Computed values

formula & space group & system & functional & remark & result \\
\hline
Ru3Pt2NiAl2 intermetallic & P4/mmm & shear strain of +3.6% between the [001] and [110] directions & PET-MAD-S 1.6 (machine-learned potential) & - & total energy per atom referenced to zero strain 8.976 meV atom⁻¹; shear stress σs 5.958 GPa \\
CsRbH2 (cesium rubidium hydride) & P4/mmm & +2.4% equibiaxial strain in (110), other strain components zero & PET-MAD-S 1.6 (machine-learned potential) & - & total energy per atom referenced to zero strain 3.275 meV atom⁻¹; average in-plane normal stress (+ tensile, − compressive) 0.808 GPa \\
In3GaPAs3 & Cm & (001)-plane biaxial strain: +2% & PBEsol & - & total energy per atom referenced to zero strain 5.921 meV atom⁻¹; average in-plane normal stress (+ tensile, − compressive) 1.916 GPa \\
Au8Ag3 & C2/m & -1.5% biaxial strain in the (001) plane & EAM (force field) & - & total energy per atom referenced to zero strain 3.198 meV atom⁻¹; average in-plane normal stress (+ tensile, − compressive) -2.081 GPa \\
MnCo2Ge (manganese cobalt germanide) & Fm-3m & (111)-plane biaxial strain: +1% & SevenNet-0 (machine-learned potential) & - & total energy per atom referenced to zero strain 1.435 meV atom⁻¹; average in-plane normal stress (+ tensile, − compressive) 2.019 GPa \\
HfO2 (hafnium oxide) & Pmn21 & shear strain of +1.12% between the [100] and [010] directions & LDA & - & total energy per atom referenced to zero strain 0.443 meV atom⁻¹; shear stress σs 1.177 GPa \\
Sb2Te3 & R-3c & uniaxially strained by -2% along [1-100] & r2SCAN & - & total energy per atom referenced to zero strain -16.50 meV atom⁻¹; stress along the uniaxial loading direction (positive for tension) 0.241 GPa \\
MgMoF6 (magnesium molybdenum fluoride) & P-31c & (0001)-plane biaxial strain: -1.6% & CHGNet 0.3.0 (machine-learned potential) & - & total energy per atom referenced to zero strain 1.053 meV atom⁻¹; average in-plane normal stress (+ tensile, − compressive) -0.695 GPa \\
MnFe3PtNi3 intermetallic & Cm & shear strain of +2.4% between the [010] and [001] directions & r2SCAN & not the ground state; doubtful & total energy per atom referenced to zero strain 1.661 meV atom⁻¹; shear stress σs 1.797 GPa \\
Sn4Si3Ge & P3m1 & (0001)-plane biaxial strain: -0.75% & PBEsol & - & total energy per atom referenced to zero strain 1.514 meV atom⁻¹; average in-plane normal stress (+ tensile, − compressive) -1.081 GPa \\
RuCo6 intermetallic & C2/m & (100)-plane biaxial strain: +1% & PBEsol & doubtful & total energy per atom referenced to zero strain 2.189 meV atom⁻¹ \\
white tin (Sn) & - & shear strain of +6.75% between the [110] and [001] directions & PET-OMAD-S (machine-learned potential) & - & total energy per atom referenced to zero strain 6.178 meV atom⁻¹; shear stress σs 1.077 GPa \\